Calculated properties

a mean-field microkinetic model on rev-vdW-DF2 (worse than guessing on published processes) predicts that WSi2 thermal ALD with alternating W(CH3)6 and SiH3CH3 pulses, W(CH3)6 first, on Si-terminated tetragonal WSi2(112) (doses: 10 Pa for 2 s then 100 Pa for 10 s, with 5 s purges) (remark: this model missed its lab check; growth from the precursor alone may be false; the model has no sink for the precursor's carbon, so any that stays limits growth; saturation is unsure, as dense layers rebuild the surface; no growth of WSi2, with solid C favoured; that may be false, as this functional puts deposition too far uphill; not yet steady) has a net growth per cycle (GPC) of Si at 200 °C of 0.00 atoms/nm² and a net growth per cycle (GPC) of W at 200 °C of 0.00 atoms/nm². a mean-field microkinetic model on RPBE//rev-vdW-DF2 (worse than guessing on published processes) gives thermal ALD of TiSi2 on Si-terminated C54-TiSi2(111) from Ti(N(CH3)2)2Cl2, then SiH3Cl (doses: 10 Pa for 2 s then 100 Pa for 10 s, with 5 s purges) (remark: this model missed its lab check; growth from the precursor alone may be false; the model has no sink for the precursor's carbon, so any that stays limits growth; some by-products' volatility is assumed; saturation is unsure, as dense layers rebuild the surface; no growth of TiSi2; that may be false, as this functional puts deposition too far uphill) a net growth per cycle (GPC) of Si at 400 °C of 0.00 atoms/nm² and a net growth per cycle (GPC) of Ti at 400 °C of 0.00 atoms/nm².